compound; symmetry; functional; formation energy [eV/atom]
Ga2CoTeO6; C2/c; r2SCAN+U; -1.67
MnNiKS3; P21/m; DFT (r2SCAN); -0.91
BiPd5As; P4/mmm; DFT (r2SCAN); -0.33
Ag3Na3As2; R-3m; DFT (r2SCAN); -0.35
Zr4Ru5Ga; P4/mmm; DFT (r2SCAN); -0.67
Fe3MoSc2; P63/mmc; DFT (r2SCAN); -0.04
Ca6N3I2Cl; P-3m1; DFT (r2SCAN); -1.52
CeCsSiS4; Pnma; r2SCAN+rVV10; -1.69